Computed values

Within r2SCAN, amorphous Ti69Nb17Ge14 oxide (remark: a learned potential made the glass) is found to have a static dielectric constant of 23.830.
Within r2SCAN, amorphous Al30Mg28Si27Zr15 oxynitride with 50% N (remark: a learned potential made the glass) is found to have a static dielectric constant of 11.918.
Within r2SCAN, a-Zn27.3Al9.5W4.3Mg2.2O56.7 (remark: a learned potential made the glass) is found to have a static dielectric constant of 13.113.
amorphous Si82P18 oxide was studied in r2SCAN (remark: a learned potential made the glass), where its static dielectric constant equals 4.058.